At the TASK on r2SCAN geometries level, MgZnO2 (Pmc21) with W on 3.12% of the Mg sites (6.6×10²⁰ cm⁻³) (ordered alloy, periodic array of neutral dopants, at the undoped r2SCAN lattice, site symmetry m, no spin-orbit coupling) (remark: the same calculation in HSE06 missed its lab check; another form is close in energy, and other methods may prefer it) shows an optical effective mass along a (undoped host with as many electrons in rigid bands) of 0.446 m_e, an optical effective mass along b (undoped host with as many electrons in rigid bands) of 0.473 m_e and an optical effective mass along c (undoped host with as many electrons in rigid bands) of 0.458 m_e.
According to LAK on r2SCAN geometries, substitutionally Ce-doped MgZnO2 (Pmc21, 12.5% of Zn sites, 2.6×10²¹ cm⁻³) (chemically ordered alloy, periodic neutral impurities, r2SCAN lattice of the undoped host, spin-orbit coupling neglected) (remark: the same calculation in HSE06 missed its lab check) has an optical effective mass along a (undoped host with as many electrons in rigid bands) of 0.587 m_e, an optical effective mass along b (undoped host with as many electrons in rigid bands) of 0.606 m_e and an optical effective mass along c (undoped host with as many electrons in rigid bands) of 0.596 m_e.